{"formula": "PtTl2", "sg": "I4/mcm", "xc": "r²SCAN", "D(EF) with spin-orbit interaction [per eV per atom]": 0.37}